K2Au2ZrTe4 (space group P2), C222 order with 50% unlike pairs; PBEsol; density 6.357 g/cm³; mean distance to the nearest neighbour 2.945 Å
AgGa3As2Te2 (space group P-4m2); PET-MAD-S 1.6 (machine-learned potential); shear modulus (Hill average) 24.68 GPa; Young's modulus (Hill average) 64.07 GPa; elastic constant C11 93.72 GPa; elastic constant C12 21.81 GPa; elastic constant C13 40.45 GPa; elastic constant C33 83.40 GPa
indium monosulfide (space group P6_3/mmc), at a pressure of 8 GPa; rev-vdW-DF2 (remark: doubtful); electron effective mass 0.14 electron masses; vs expt.: InS (orthorhombic, Pnnm) at ambient pressure: electron mass 0.4 m_e
Ag1 Co2 Cu1 (space group I-4m2); PBEsol; formation energy 0.2 eV per atom
magnesium antimonate (space group P-31m); MACE-MPA-0 (machine-learned potential); shear modulus (Hill average) 57.65 GPa; Young's modulus (Hill average) 147.3 GPa; elastic constant C11 259.2 GPa; elastic constant C12 107.2 GPa; elastic constant C13 47.03 GPa; elastic constant C33 141.2 GPa
Cl6 Pb1 Sr1 (space group R-3); optPBE-vdW; elastic constant C33 56.48 GPa; elastic constant C44 11.98 GPa; Poisson's ratio (Hill average) 0.299
La2 Ni1 Pd1 Sb2 (space group P-6m2); PBEsol; volume 24 Å³ per atom
Co1 Mg1 Mn2 (space group F-43m); PBEsol (remark: not the ground state); formation energy 0.4 eV per atom
carbon ditelluride (space group P4_2/mnm); vdW-DF-cx; electron effective mass 0.53 electron masses
VNiCoGa (space group F-43m), on the lattice of VIrCoGa; PBEsol; density of states within about 0.2 eV of the Fermi level 1.236 states/eV per atom; mean Fermi velocity 1.663 10⁵ m/s; spin polarisation near the Fermi level -30.09 %; largest spin moment on one atom 0.729 μB
Au1 P1 Te1 (space group Cm); LDA (remark: doubtful: the k-mesh, or the interpolation on it, may be too coarse); density of states within about 0.2 eV of the Fermi level 0.311 states/eV per atom
In2 Sb2 Se3 Te3 (space group R3m); HSE06+D3(BJ) (remark: doubtful); computed band gap 0.5 eV